Calculated properties

Formula, Case, Method, Remark, Result
4H-silicon carbide, "Se_C center, 4H polytype, charge 0, on the C site with 4 Si at 1.88 to 1.90 Å, atom: C with 4 Si at 1.84 to 1.90 Å, 3.2 Å from the defect", PBEsol ΔSCF on r2SCAN geometries, such values missed their lab check, C 1s BE shift referenced to the same crystallographic site in the pristine host 0.26 eV; C 1s core-level shift with respect to the site-averaged pristine bulk value 0.24 eV
(101)-oriented α-cristobalite SiO2 with a single-silanol surface concentration of 4.9 × 10¹⁴ cm⁻², "C atom (in a molecule with no bond to the surface; bonded to 2 H, N and C; one of 2 alike) of intact adsorbed ethylenediamine, θ = 0.61 nm⁻²", HSE06 ΔSCF on r2SCAN+rVV10 geometries, not checked against measurements, "core-level C 1s binding-energy shift (relative to C bonded to 2 H, N and C in gaseous ethylenediamine) 0.54 eV"
adsorbate-free Ru(0001), "C atom (in C2H6N; bonded to 3 H and N; one of 4 alike) of the adsorbed product of the step Ti(NMe2)3* → Ti(NMe2)2* + NMe2* (earlier: Ti(NMe2)4 dissociates at its bond to NMe2), θ = 0.99 nm⁻²", r2SCAN ΔSCF on r2SCAN+rVV10 geometries, not checked against measurements; the product may have lower forms, "core-level C 1s binding-energy shift (relative to C bonded to 3 H and N in gaseous Ti(NMe2)4, a mean over 8 such atoms, after adding the adsorbate-free surface's work function) -0.41 eV; initial-state part of the C 1s shift (relative to C bonded to 3 H and N in gaseous Ti(NMe2)4, a mean over 8 such atoms, after adding the adsorbate-free surface's work function) 2.01 eV; final-state (screening) part of the C 1s shift (relative to C bonded to 3 H and N in gaseous Ti(NMe2)4, a mean over 8 such atoms, after adding the adsorbate-free surface's work function) -2.42 eV"
adsorbate-free Al(111), "C atom (bonded to 2 H and C, and to Al of the surface; one of 2 alike) of intact adsorbed C2H4, θ = 0.91 nm⁻²", PBEsol ΔSCF on r2SCAN+rVV10 geometries, not checked against measurements, C 1s binding energy shift with respect to C bound to 2 H and another C in gaseous C2H4 (adsorbate-free surface's work function added) -3.59 eV
bare anatase TiO2(101), "C atom (bonded to N and 2 C; C-N 1.35 Å, C-C 1.40 to 1.41 Å) of intact adsorbed benzotriazole, coverage 0.86 per nm²", PBEsol ΔSCF on r2SCAN+rVV10 geometries, not checked against measurements, "core-level C 1s binding-energy shift (relative to C bonded to N and 2 C in gaseous benzotriazole, 1.36, 1.39 and 1.41 Å from its heavy neighbours) -0.37 eV"
β-Si3N4 (0001) with surface densities of 6.0 nm⁻² for NH2 and 6.0 nm⁻² for NH, "C atom (in a molecule with no bond to the surface; bonded to 3 H and C; one of 3 alike) of intact adsorbed (3-aminopropyl)triethoxysilane, θ = 0.67 nm⁻²", PBEsol ΔSCF on r2SCAN+rVV10 geometries, not checked against measurements, core-level C 1s binding-energy shift (relative to C bonded to 3 H and C in gaseous APTES) -0.88 eV
amorphous InGaZnO4 with 6.9 OH groups/nm², "C atom (in C6H16N2Zr; bonded to 3 H and N; one of 2 alike) of the adsorbed product of the step O-H* + O-Zr(NEtMe)3* → (O)2Zr(NEtMe)2* + HNEtMe (earlier: Zr(NEtMe)4 binds at O-H and loses NEtMe as HNEtMe), θ = 0.86 nm⁻²", r2SCAN ΔSCF on r2SCAN+rVV10 geometries, "not checked against measurements; one small patch, and a learned potential made the glass; the surface is metastable, as it has a lower form; the product may have lower forms", "shift in C 1s binding energy from C bonded to 3 H and N in gas-phase Zr(NEtMe)4 (mean over 4 atoms) -0.59 eV; initial-state part of the C 1s shift (relative to C bonded to 3 H and N in gaseous Zr(NEtMe)4, a mean over 4 such atoms) 0.33 eV; final-state (screening) part of the C 1s shift (relative to C bonded to 3 H and N in gaseous Zr(NEtMe)4, a mean over 4 such atoms) -0.92 eV"
hydroxylated (-111) surface of monoclinic ZrO2 with 4.5 bridging OH groups per nm², "C atom (bonded to 3 H and N; one of 6 alike) of intact adsorbed HfCp(NMe2)3, θ = 0.75 nm⁻²", PBEsol ΔSCF on r2SCAN+rVV10 geometries, "not checked against measurements; partly dissociated, with a bond stretched by over 18%; at best metastable, as a reacted form is lower; a bond of the surface opens", XPS C 1s chemical shift referenced to C bonded to 3 H and one N in gaseous tris(dimethylamido)cyclopentadienylhafnium -1.14 eV
bare w-ZnO(10-10), "C atom (in C2H5Zn; bonded to 3 H and C) of the adsorbed product of the step ZnEt2 → ZnEt* + Et*, θ = 0.75 nm⁻²", HSE06 ΔSCF on r2SCAN+rVV10 geometries, not checked against measurements; the product may have lower forms, ΔBE(C 1s) relative to the C bonded to 3 H and C in gaseous diethylzinc -0.29 eV
adsorbate-free W(110), "C atom (in C8H21N2Si; bonded to 2 H, N and C; C-N 1.49 Å, C-C 1.51 Å) of reacted SiH2(NEt2)2 (split into C8H21N2Si (on W) and H (on W)), θ = 0.67 nm⁻²", r2SCAN ΔSCF on r2SCAN+rVV10 geometries, not checked against measurements; other products may be lower, "core-level C 1s binding-energy shift (relative to C bonded to 2 H, N and C in gaseous SiH2(NEt2)2, after adding the adsorbate-free surface's work function) -0.34 eV; initial-state part of the C 1s shift (relative to C bonded to 2 H, N and C in gaseous SiH2(NEt2)2, after adding the adsorbate-free surface's work function) 1.77 eV; final-state (screening) part of the C 1s shift (relative to C bonded to 2 H, N and C in gaseous SiH2(NEt2)2, after adding the adsorbate-free surface's work function) -2.11 eV"
adsorbate-free Co(0001), "C atom (in C4H9S; bonded to 2 H and 2 C; one of 2 alike) of reacted BuSH (split into C4H9S (on Co) and H (on Co)), θ = 1.19 nm⁻²", r2SCAN ΔSCF on r2SCAN+rVV10 geometries, not checked against measurements; other products may be lower; the hole is probably overscreened in this small cell, "core-level C 1s binding-energy shift (relative to C bonded to 2 H and 2 C in gaseous BuSH, the lower in binding energy of 2 such, after adding the adsorbate-free surface's work function) -1.01 eV; initial-state part of the C 1s shift (relative to C bonded to 2 H and 2 C in gaseous BuSH, the lower in binding energy of 2 such, after adding the adsorbate-free surface's work function) 0.73 eV; final-state (screening) part of the C 1s shift (relative to C bonded to 2 H and 2 C in gaseous BuSH, the lower in binding energy of 2 such, after adding the adsorbate-free surface's work function) -1.74 eV"
(10-10)-oriented GaN whose outermost Ga atoms each carry one NH2 and whose outermost N atoms each carry one H, "C atom (in C2H3O2, which has no bond to the surface; bonded to 2 O and C) of reacted acetic acid (split into C2H3O2 (with no bond to the surface) and H (on N)), θ = 1.01 nm⁻²", PBEsol ΔSCF on r2SCAN+rVV10 geometries, not checked against measurements; other products may be lower, "BE(C 1s) − BE(C 1s, C bonded to 2 O and C in AcOH gas) -3.21 eV"
bare Ir(111), "C atom (in C11H10Co2O5; bonded to O and Co, and to Ir of the surface; one of 2 alike) of the adsorbed product of the step CCTBA → CO* + C11H10Co2O5* (CCTBA dissociates at its Co-C bond), coverage 0.98 per nm²", r2SCAN ΔSCF on r2SCAN+rVV10 geometries, not checked against measurements; the product may have lower forms, "core-level C 1s binding-energy shift (relative to C bonded to O and Co in gaseous CCTBA, a mean over 6 such atoms, after adding the adsorbate-free surface's work function) -2.06 eV; initial-state part of the C 1s shift (relative to C bonded to O and Co in gaseous CCTBA, a mean over 6 such atoms, after adding the adsorbate-free surface's work function) 0.53 eV; final-state (screening) part of the C 1s shift (relative to C bonded to O and Co in gaseous CCTBA, a mean over 6 such atoms, after adding the adsorbate-free surface's work function) -2.59 eV"
"aminated monoclinic HfO2(001) (bridging NH2: 3.8 nm⁻², bridging OH: 3.8 nm⁻²)", "C atom (in C7H5CoO2; bonded to O and Co) of reacted CoCp(CO)2 (turned into C7H7CoNO2 (with NH2 from the slab, on Hf)), θ = 0.95 nm⁻²", HSE06 ΔSCF on r2SCAN+rVV10 geometries, "not checked against measurements; the surface is metastable, as it has a lower form; other products may be lower; less sure, as electrons probably drifted into a level that the hole pulls down", core-level C 1s binding-energy shift (relative to C bonded to O and Co in gaseous CoCp(CO)2) -2.24 eV
bare Ta(110), "C atom (bonded to H and 2 C, and to 2 Ta of the surface) of intact adsorbed hexafluoroacetylacetone (enol), coverage 0.81 per nm²", PBEsol ΔSCF on r2SCAN+rVV10 geometries, not checked against measurements, "core-level C 1s binding-energy shift (relative to C bonded to H and 2 C in gaseous Hhfac, after adding the adsorbate-free surface's work function) -2.33 eV"
cubic diamond (carbon), "(Al_C + Be_C) complex, charge -1, atom: C with 3 C at 1.51 to 1.52 Å and 1 Al at 1.86 Å, 1.9 Å from the defect", HSE06 ΔSCF on r2SCAN geometries, such values missed their lab check; one k-point can split like atoms by about 0.3 eV, ΔBE(C 1s) vs. defect-free bulk -3.18 eV